Simulation summary

Compound	Symmetry	Case	Method	Remark	Result
Y$_5$Ge$_3$ (yttrium germanide)	P6$_3$/mcm	(0001) face	RPBE	on (0001), with the saddle 2.17 eV below the gas	activation barrier E$_a$ for dissociating gaseous N$_2$ on the surface, calculated with the RPBE functional 0.00 eV
Zn$_2$InGaO$_5$ (zinc indium gallium oxide)	P6$_3$/mmc	-	r2SCAN	-	ρ 6.22 g/cm^3; E$_{hull}$ (compound itself excluded from the hull) 16 meV per atom; cohesive energy per atom 4.31 eV atom⁻¹
YCuSi$_2$ (yttrium copper silicide)	Cmcm	-	r2SCAN	-	mean formation energy of a set of vacancies 0.88 eV
Rb$_4$ZrTe$_4$ (rubidium zirconium telluride)	P4$_2$/nmc	-	r2SCAN+rVV10	-	formation energy -1.2 eV atom⁻¹
VReOF5·4H2O	P21	-	r2SCAN+U+rVV10	-	net magnetization 0.0 μB/atom
V$_3$SiC	Cmcm	-	r2SCAN+rVV10	-	cell volume per atom 11 Å³/atom
YRh$_3$P$_2$ (yttrium rhodium phosphide)	C2/m	(11$\bar{3}$) face	r2SCAN	-	vacuum work function 4.3 eV
RbTlZrSe$_3$ (rubidium thallium zirconium selenide)	P2$_1$/m	-	r2SCAN+rVV10	-	cell volume per atom 29 Å³/atom
HfZr$_3$O (hafnium zirconium oxide)	R$\bar{3}$	(0001) face, slab: large	r2SCAN	-	F adsorption energy (r2SCAN) -3.079 eV
Sc$_8$ZrSi$_2$N$_6$	R$\bar{3}$	-	r2SCAN	-	formation energy -1.6 eV atom⁻¹
LiTl$_2$As (lithium thallium arsenide)	R3m	-	r2SCAN	-	cell volume per atom 27 Å³/atom
2H-VS2	P63/mmc	orbitals: S V	r2SCAN+rVV10	-	energy per unit area required to peel a layer from the bulk 21.7 meV/Å^2; S s-orbital character of the VBM in the freestanding monolayer 1 %; S p-orbital character of the VBM in the freestanding monolayer 23 %; V s-orbital character of the VBM in the freestanding monolayer 0.00 %; V d-orbital contribution to the VBM of an isolated layer 74 %; relative S-s weight at the conduction band edge of the isolated layer 0.00 %
Zr$_3$Te$_2$S$_4$	P$\bar{3}$m1	-	HSE06+D3	-	formation energy -1.5 eV atom⁻¹
Cu$_3$ZnMn$_2$Ge$_2$Se$_8$ (001)	P$\bar{4}$	slab: large	r2SCAN	-	O adsorption energy (r2SCAN) 0.79 eV; r²SCAN adsorption energy of OOH 3.74 eV; r²SCAN adsorption energy difference ΔE_O − ΔE_OOH -2.95 eV
Ti4CN	Imma	-	PBEsol	-	cell volume per atom 13 Å³/atom
half-Heusler ZrPdSn	-	-	r2SCAN+rVV10	-	modulus of rigidity 63 GPa; E-modulus 164 GPa
La$_7$InAl$_7$VO$_{24}$	P1	-	r2SCANh	-	calculated band gap 3.3 eV
Hf$_3$Cu$_2$Ge$_3$ (hafnium copper germanide)	Cmcm	(130) face	RPBE	on (130), C next to Hf, O to Cu and Hf	RPBE dissociative adsorption energy of CO$_2$ (adjacent fragments) -1.31 eV
Ca2Au6Sb	P-3m1	(0001) surface	r2SCAN	-	vacuum work function 3.5 eV
Sn8WO12(SO4)7	C2	-	r2SCANh	-	calculated band gap 4.7 eV
intermetallic HfPdAu$_2$ (001)	Pmmn	-	RPBE	on (001), O next to Hf, H to Au, Hf and Pd	RPBE dissociative adsorption energy of H$_2$O (adjacent fragments) -0.72 eV
Y$_3$Sc$_2$Sb$_3$ (yttrium scandium antimonide)	P6$_3$/mcm	-	r2SCAN	-	formation energy -1.1 eV atom⁻¹
LiWO$_3$ (lithium tungsten oxide)	R3c	-	r2SCAN+rVV10	-	formation energy -2.3 eV atom⁻¹
MgZn$_2$Te$_3$ (magnesium zinc telluride)	Imm2	-	r2SCAN+rVV10	-	bulk modulus 47 GPa
intermetallic Ba$_3$CuZn$_3$ (20$\bar{1}$)	C2/m	-	RPBE	relaxed again to an a axis 6% longer than its try's	H adsorption energy (RPBE) -0.25 eV
CsCO2N5	C2/c	-	r2SCAN	-	formation energy -0.1 eV atom⁻¹
Ti16CoSi31	C2	-	r2SCAN	-	bulk modulus 147 GPa
RbNaPrNbO5	P4/nmm	-	r2SCAN	4f levels left out	calculated band gap 3.8 eV
Cd$_3$Te$_2$S	Imm2	neutral vacancy on the cadmium sublattice ($\mathrm{V_{Cd}}$), Cd-rich conditions	r2SCAN+rVV10	-	defect formation enthalpy ΔH$_f$ 2.8 eV
Li$_2$SrSnTe$_4$ (lithium strontium tin telluride)	I$\bar{4}$2m	-	HSE06	-	calculated band gap 1.1 eV
intermetallic ZrFeCo	Imma	-	r2SCAN, with the LDA for the positron	-	perfect-crystal positron annihilation lifetime 113 ps
2H-VSe$_2$	-	-	r2SCAN+rVV10	-	sliding energy barrier 1.45 meV/Å^2; interlayer sliding barrier (at the harder gap if there are two) 1.45 meV/Å^2